Simulation summary

tetragonal intermetallic NbFePd14 (P4/mmm), neutral iron-on-palladium antisite defect (Fe_Pd) (site 4 of 5), 32-site supercell; HSE12s (remark: doubtful: the cells may be in different spin or electronic states, so their differences needn't come from the stated change); average DOS within approximately ±0.4 eV of the Fermi level 0.452 states/eV per atom; spin polarization around the Fermi energy -19.71 %; total magnetic moment per cell 13.33 Bohr magnetons; maximum atom-resolved spin moment 3.765 Bohr magnetons
rhombohedral intermetallic Ni2CuAl (R-3m), silicon on the aluminum site (Si_Al), with 12.5% silicon; BEEF-vdW; average DOS within approximately ±0.4 eV of the Fermi level 1.041 states/eV per atom
tetragonal intermetallic Fe3Co4Ga (P4/mmm), neutral gallium-on-cobalt antisite defect (Ga_Co), 32-site supercell; r²SCAN+rVV10; average DOS within approximately ±0.4 eV of the Fermi level 0.284 states/eV per atom; spin polarization around the Fermi energy 3.63 %; total magnetic moment per cell 59.46 Bohr magnetons; maximum atom-resolved spin moment 3.099 Bohr magnetons
trigonal intermetallic YScCu (P31m), neutral scandium vacancy defect (Vac_Sc), 27-site supercell; r2SCAN; average DOS within approximately ±0.4 eV of the Fermi level 0.845 states/eV per atom
trigonal In2GaP2As (P-3m1); optB88-vdW; average DOS within approximately ±0.4 eV of the Fermi level 0.465 states/eV per atom
tetragonal intermetallic Ag9In2Ga (P4/mmm); HISS; average DOS within approximately ±0.4 eV of the Fermi level 0.274 states/eV per atom
tetragonal Zr2PdSb3 (zirconium palladium antimonide) (P-4m2), neutral zirconium-on-antimony antisite defect (Zr_Sb) (5-fold site), 24-site supercell; LAK; average DOS within approximately ±0.4 eV of the Fermi level 0.555 states/eV per atom
monoclinic CrWN2 (chromium tungsten nitride) (Cm), molybdenum on the chromium site (Mo_Cr), 1 out of 8; r2SCAN; average DOS within approximately ±0.4 eV of the Fermi level 0.374 states/eV per atom; spin polarization around the Fermi energy -0.86 %; total magnetic moment per cell 1.751 Bohr magnetons; maximum atom-resolved spin moment 3.037 Bohr magnetons
triclinic intermetallic La13Zn2 (P-1); HSE06; average DOS within approximately ±0.4 eV of the Fermi level 1.100 states/eV per atom
monoclinic Ti5V3C4 (titanium vanadium carbide) (Cm), neutral vanadium vacancy defect (Va_V) (site 2 of 3), 36-site supercell; r2SCAN; average DOS within approximately ±0.4 eV of the Fermi level 0.722 states/eV per atom
triclinic intermetallic Pt8PdAl2 (P-1), neutral platinum vacancy defect (Vac_Pt) (site 4 of 4), 33-site supercell; HSE06; average DOS within approximately ±0.4 eV of the Fermi level 0.504 states/eV per atom
trigonal intermetallic RhCoCu2Al6 (P3m1), neutral cobalt-on-aluminum antisite defect (Co_Al) (next to 6 Al, 4 Cu and 1 Rh), 30-site supercell; LDA; average DOS within approximately ±0.4 eV of the Fermi level 0.477 states/eV per atom; spin polarization around the Fermi energy -12.94 %; total magnetic moment per cell 1.497 Bohr magnetons; maximum atom-resolved spin moment 1.248 Bohr magnetons
tetragonal intermetallic HfMn2Pt9 (P4/mmm), neutral platinum vacancy defect (Vac_Pt) (site 4 of 4), 24-site supercell; r2SCAN; average DOS within approximately ±0.4 eV of the Fermi level 0.632 states/eV per atom; spin polarization around the Fermi energy 15.61 %; total magnetic moment per cell 18.07 Bohr magnetons; maximum atom-resolved spin moment 4.212 Bohr magnetons
cubic perovskite BaMoO3; WC; average DOS within approximately ±0.4 eV of the Fermi level 0.405 states/eV per atom
rhombohedral intermetallic Mg2Sc2Pt3 (R-3m), neutral platinum-on-scandium antisite defect (Pt_Sc), 49-site supercell; r²SCAN+SOC; average DOS within approximately ±0.4 eV of the Fermi level 0.425 states/eV per atom
hexagonal intermetallic CaAg6Ga4 (P-6m2), tin on the gallium site (Sn_Ga) (9-fold site), 1 out of 12; r²SCAN+D3(BJ)-ATM; average DOS within approximately ±0.4 eV of the Fermi level 0.336 states/eV per atom